DFT results

crystal; symmetry; functional; net spin moment (with spin-orbit coupling) [μB per formula unit]
BiAg4F8; R-3m, rhombohedral; DFT (r2SCAN); 0.98
SnLa6S4; Cmcm, orthorhombic; r2SCAN+rVV10; 0.99
Hf2La3N6; I4/mmm, tetragonal; DFT (r2SCAN); 1.00
Sr4GeSb; C2/c; DFT (r2SCAN); 0.39